DFT results

Crystal  Symmetry  System  Functional  Remark  Defect formation energy [eV]
tetragonal Sc$_4$Rh$_5$In  P4/mmm  neutral Rh vacancy (next to 6 Rh and 8 Sc), 40-atom cell, μ$_i$ = μ$_i$(pure element)  AM05  doubtful: it includes the strain energy of another functional's geometry  2.59